Simulation summary

trigonal ordered AlSe0.75S0.25 (No. 156); LDA; electron effective mass m* 0.48 m₀
monoclinic ordered AlP0.75As0.25 (No. 8); revPBE (remark: doubtful); electron effective mass m* 0.33 m₀
orthorhombic Ca3GeSe4 (No. 47); r2SCAN (remark: doubtful); electron effective mass m* 0.17 m₀
9R-BaGeO3 (No. 166); PBE; electron effective mass m* 0.28 m₀
orthorhombic Ag5PS4Cl2 (No. 38), +1.6% biaxial strain in the (010) plane; GLLB-SC; electron effective mass m* 0.25 m₀
tetragonal Tl2CsScF6 (No. 87), at 8 GPa; PBEsol; electron effective mass m* 0.46 m₀
monoclinic Al2TaNbO8 (No. 8), -0.75% biaxial strain in the (001) plane; WC; electron effective mass m* 1.38 m₀
trigonal InGa2BN4 (No. 156), at 8 GPa; LAK; electron effective mass m* 0.25 m₀
trigonal ScB5N6 (No. 156); PBE; electron effective mass m* 1.93 m₀
Ca5OSe4 (I4/mmm); PBE+D3; electron effective mass m* 0.46 m₀
vacancy-ordered double perovskite Rb2SnCl6 (Fm-3m), +3% uniaxial strain along [110], other dimensions held; PBEsol; electron effective mass m* 0.51 m₀
CdZnS2 (P3m1), +2% uniaxial strain along [11-20]; PW91; electron effective mass m* 0.14 m₀
monoclinic SiC3O8 (No. 5); r2SCAN; electron effective mass m* 2.30 m₀
orthorhombic Rb2Ni3S4 (No. 69), -2.25% uniaxial strain along [010]; PBEsol; electron effective mass m* 1.04 m₀
tetragonal AlNbO4 (No. 88); PBE (remark: doubtful); electron effective mass m* 1.82 m₀
monoclinic In2GeSiO7 (No. 8); LDA; electron effective mass m* 0.29 m₀